Computed values

Task: estimate the PBEsol result for substitutional Cl on the Ni site at the Σ7(321)[-111] symmetric tilt grain boundary in CsCl-type NiAl (1.09 solute atoms per nm²) (remark: not checked against measurements).
Answer: segregation energy at the most favourable site relative to the corresponding bulk NiAl site, negative if bound -1.19 eV